compound	symmetry	case	observed	functional	remark	electron effective mass m* [m_0]
ordered HfSe1.5S0.5	-	two-dimensional crystal	-	revTPSS	-	0.32
GaAl2BN4	P3m1	-	-	GGA-PBEsol	-	0.32
tetragonal WO3	P4/ncc	+2.4% biaxial strain in the (001) plane	unstrained WO3 (P21/c): electron mass 0.9 m_e (298 K, approximate value)	WC	doubtful	0.23
CsLi3O2	P-3m1	-	-	GGA-PBEsol	-	0.48
chalcopyrite-type LiPN2	-	(001) biaxial strain, ε_∥ = -1.5%, ε_⊥ = 0	-	r²SCAN	-	0.43
Hf3GeO8	P-43m	biaxially strained by -2% in the (111) plane	-	GGA-PBE	-	1.43
NaCuCl2	Amm2	-	-	GGA-PBEsol	-	0.29
Ba3HfTi2O9	P4/mmm	at 3 gigapascals	-	GGA-PBEsol	-	0.61
ordered Si2.5Ge0.5N4	Cc	biaxially strained by +2% in the (001) plane	-	r²SCAN	-	0.47
Cd3S2Se	Cm	-	-	vdW-DF2	-	0.07
Ge4SSe2Te	Pm	+0.5% uniaxial strain along [010]	-	DFT-LDA	doubtful	0.21
WMoSe3Te	P3m1	-1.5% uniaxial strain along [11-20]	-	GLLB-SC	doubtful	0.54